Crystal  Case  Theory  Remark  Shortest bond length Ru-Ru [Å]  Longest bond length Ru-Ru [Å]  Bond length Ru-Cl (to the adsorbate) [Å]
pristine Ru(0001)  surface Ru atom (bonded to 9 Ru, and to Cl of the adsorbate; level with the adsorbate-free surface's top heavy atom; one of 4 alike) beside intact adsorbed WCl5, coverage 0.99 per nm²  r²SCAN+rVV10  at best metastable, as a reacted form is lower  2.57  2.75  2.59